Computed values

Formula  Case  Functional  Result
gaseous WHCl3⁻  quartet, anion of: trichlorohydridotungsten  ωB97X-D3(BJ)  distance between the tungsten and hydrogen atoms 1.705 Å; distance between the central W atom and a coordinating Cl atom 2.364 Å; smallest chlorine–tungsten–chlorine angle 91 deg; maximum Cl–W–Cl valence angle 129 deg; smallest ∠(Cl–W–H) 91 deg; ∠(Cl–W–H)_max 107 deg
gaseous WH2  name: tungsten dihydride  ωB97X-D3(BJ)  distance between the central W atom and a coordinating H atom 1.721 Å; θ(H–W–H) 115 deg
gaseous WH2Cl2⁻  quartet, anion of: dichlorodihydridotungsten  ωB97X-D3(BJ)  distance between the central W atom and a coordinating H atom 1.719 Å; distance between the central W atom and a coordinating Cl atom 2.395 Å; θ(Cl–W–Cl) 144 deg; smallest ∠(Cl–W–H) 100 deg; ∠(Cl–W–H)_max 101 deg; θ(H–W–H) 105 deg
the gas-phase ligand exchange WF6 + AlH3 → WHF5 + AlH2F  -  ωB97X-D3(BJ)  distance between the newly bonded W and H atoms in the first product 1.71 Å; Mayer bond index for the W-H bond formed in the first product 0.95; Hirshfeld stockholder charge on the first product's tungsten atom 0.91 e; r_Al–F (new bond in product 2) 1.66 Å; Mayer bond order between the newly bonded Al and F atoms in the second product 1.08; Hirshfeld charge of the aluminum atom in the second product 0.61 e
reactant complex of the gas-phase abstraction WH2Cp2 + OH → WHCp2 + H2O  doublet  ωB97X-D3(BJ)  W-H internuclear distance for the bond broken in going from reactants to products 1.69 Å; MBO of the W–H bond that breaks in the reaction 0.91; d(O–H) for the bond formed by the reaction 2.56 Å; Mayer bond order for the oxygen–hydrogen bond established in the course of the reaction 0.00
gaseous WHCl5⁺  doublet, rearranged, cation of: pentachlorohydridotungsten  ωB97X-D3(BJ)  distance between the tungsten and hydrogen atoms 3.230 Å; shortest W–Cl interatomic distance 2.191 Å
transition state of the gas-phase insertion WH2Cp2 + SiH2 → WH(SiH3)Cp2  singlet path  ωB97X-D3(BJ)  d(W–H) of the breaking bond 2.08 Å; MBO of the breaking W–H bond 0.30; W-Si distance (forming bond) 2.73 Å; Mayer bond index for the forming W-Si bond 0.70; Si-H distance (forming bond) 1.59 Å; Mayer bond index for the forming Si-H bond 0.67
gaseous WHF4⁺  singlet, cation of: tetrafluorohydridotungsten  ωB97X-D3(BJ)  distance between the tungsten and hydrogen atoms 1.669 Å; minimum W–F distance between central atom and ligand 1.780 Å; maximum centre-to-ligand W–F distance 1.799 Å; smallest fluorine–tungsten–fluorine angle 95 deg; maximum F–W–F valence angle 159 deg; smallest ∠(F–W–H) 79 deg
gas-phase ligand-exchange reaction WF₆ + SiH₂Cl₂ → WHF₅ + SiHCl₂F  -  ωB97X-D3(BJ)  distance between the newly bonded W and H atoms in the first product 1.71 Å; Mayer bond index for the W-H bond formed in the first product 0.95; Hirshfeld stockholder charge on the first product's tungsten atom 0.91 e; r_Si–F (new bond in product 2) 1.59 Å; Mayer bond order between the newly bonded Si and F atoms in the second product 1.15; Hirshfeld charge of the silicon atom in the second product 0.43 e
gas-phase ligand-exchange reaction WCl₆ + Si₂H₆ → WHCl₅ + SiH₃SiH₂Cl  -  ωB97X-D3(BJ)  distance between the newly bonded W and H atoms in the first product 1.65 Å; Mayer bond index for the W-H bond formed in the first product 0.87; Hirshfeld stockholder charge on the first product's tungsten atom 0.53 e; r_Si–Cl (new bond in product 2) 2.06 Å; Mayer bond order between the newly bonded Si and Cl atoms in the second product 1.11; q_Hirshfeld(Si) at the reaction site in the second product 0.25 e
gas-phase reaction WCl5 + SiH(OSiH3)3 → WHCl4 + SiCl(OSiH3)3  second reactant: a molecular model of a hydride; surface modeled: silica  ωB97X-D3(BJ)  distance between the newly bonded W and H atoms in the first product 1.68 Å; Mayer bond index for the W-H bond formed in the first product 0.93; Hirshfeld stockholder charge on the first product's tungsten atom 0.49 e; r_Si–Cl (new bond in product 2) 2.06 Å; Mayer bond order between the newly bonded Si and Cl atoms in the second product 1.12; q_Hirshfeld(Si) at the reaction site in the second product 0.57 e